When a neutral monovacancy (site 2 of 2) in ST12 germanium (simulation box of 24 atoms) is calculated with GGA-PBE, the average outward breathing displacement of the defect's nearest neighbours is 0.156 Å and the maximum atomic displacement in the host lattice is 0.826 Å.
When a film with its surfaces parallel to the (100) planes of TaGa2Al (approximately 8 Å thick, with Sn on the outermost Al sites) is calculated with GGA-PBEsol, the E_vac − EF is 4.36 eV.